Calculated properties

1. EuRuGa2 (space group Cmcm): DFT-r2SCAN V/N 19.7 Å³/atom
2. NaMnCr3S6 (space group C2, monoclinic): DFT-r2SCAN V/N 17.9 Å³/atom